First-principles data

amorphous InGaZnO4 (cooled at 270 K/ps), O atom (bonded to 2 Ga and 2 Zn at 1.84 to 2.24 Å), defect-free, quenched sample 3 by HSE06 on r2SCAN geometries (remark: such values missed their lab check; a learned potential made the glass) -> electric quadrupole coupling constant C_Q of the O-17 nucleus -3.10 MHz